First-principles data

With DFT (PBEsol), we obtain for monoclinic CdSnBe2Te4 (C2) a formation energy from the elements of -0.2 eV per atom.

Calculations on AsSeO (I4/mmm) with hybrid DFT (HSE06) (remark: doubtful: it includes the strain energy of another functional's geometry) yield a formation energy from the elements of -0.2 eV per atom.

Calculations on TiNiAgAl (F-43m) with DFT (LDA) yield a formation energy from the elements of -0.2 eV per atom.

With PET-MAD-S 1.6 (machine-learned potential), we obtain for ScCu5Sb (P4/mmm) a formation energy from the elements of 0.1 eV per atom.

With SOGGA, we obtain for Heusler TiCu2Al a formation energy from the elements of -0.3 eV per atom.

Calculations on tetragonal MgPd4Zn4 (I4/mmm) with DFT (r2SCAN) yield a formation energy from the elements of -0.5 eV per atom.

Calculations on tetragonal ScPtPd2 (P4/mmm) with r²SCAN-L yield a formation energy from the elements of -0.9 eV per atom.

With MACE-MPA-0 (machine-learned potential), we obtain for trigonal NbTi2S2Se4 (P3m1) (remark: doubtful: it includes the strain energy of another functional's geometry) a formation energy from the elements of -1.0 eV per atom.

Calculations on Nb2Ti3Mo4 (P-3m1) with hybrid DFT (HSE06) yield a formation energy from the elements of -0.1 eV per atom.

With SCAN, we obtain for CsPH (P1) a formation energy from the elements of -0.4 eV per atom.

With PET-OMat-S (machine-learned potential), we obtain for Ta7Ge (Pm-3) a formation energy from the elements of -0.1 eV per atom.

Calculations on cubic ScSn2TaO6 (Fm-3m) with TPSS yield a formation energy from the elements of -2.3 eV per atom.